Task: estimate the GGA-PBEsol result for CsLi2TeI [I4mm].
Answer: B0 15 GPa